First-principles data

Ta2Pd4AgHg2 (space group C2/m) / mBEEF / density of electronic states g(E) within roughly 0.4 eV on either side of the Fermi level 0.563 states/eV per atom